Calculated properties

compound, space group, theory, volume [Å³ per atom]
monoclinic K2C2O5, "C2, No. 5", r2SCAN meta-GGA, 14.3